Computed values

mono-H-terminated Ge(110), one H per top-layer Ge, etch step (*Ge)(*GeH)2GeI + I2(g) → (*Ge)(*GeH)GeI2 + *GeHI (I2 breaking the Ge-Ge chain bond), cell area 1.36 nm²
functional: rev-vdW-DF2//r2SCAN+rVV10
remark: not checked against measurements
lowest reaction energy found among the sites, separated reactants to product: 0.95 eV

CF₃CHO* dissociation to CF₃CO* + H* on I/Ir(111) with 2.9 I atoms/nm², A = 1.03 nm²
functional: RPBE//rev-vdW-DF2
remark: not checked against measurements
energy change of the surface reaction, each species adsorbed on its own: -0.42 eV

reaction Rh(CH2CHCHCH2)(Cp)* → Rh(cyclo[CCHCHCHCH])(CH2CHCHCH2)* + H* on Rh(100)
functional: r2SCAN+rVV10//rev-vdW-DF2
remark: this method puts whole depositions too far uphill; an adsorbate's ring lies on the surface, and has nearly left its metal
energy change of the surface reaction, each species adsorbed on its own: -0.67 eV

otherwise bare GaN(10-10), reaction GaCl2* → GaCl* + Cl* (decomposition of an adsorbed fragment; the group's Cl moves to a surface N atom that is two bonds from its site, and its Ga atom bonds to a surface Ga atom that is three or more bonds from its site) at two bonded surface atoms (Ga-H and N-GaCl2), surface supercell of 1.32 nm²
functional: r2SCAN+rVV10
remark: not checked against measurements; the surface rearranged as it relaxed
reaction energy, E(products) − E(reactants): 2.45 eV
energy of reaction to the product, lowest-energy site found: -0.27 eV